DFT results

1. Hf0.5Zr0.5O2:Ce (Pca2₁, Ce on 12.5% of cation sites), (111) thin film, -2% epitaxial strain, one Hf14Zr14Ce4O64 SQS supercell, lowest unconstrained path found for ferroelectric switching of 32 f.u.: DFT (LDA) (remark: not checked against measurements) energy barrier for polarization reversal 9.0 meV per formula unit
2. a single Ti adatom on diamond(111), with one H on each top C atom: HSE06//r2SCAN+rVV10 (remark: the same calculation in r2SCAN+rVV10 missed its lab check on barriers; a barrier under about 0.01 eV isn't resolved) lowest hopping diffusion barrier 0.004 eV